monoclinic Al8AuAgNi2Sr4 (#8) by DFT-PBEsol => formation energy -0.41 eV per atom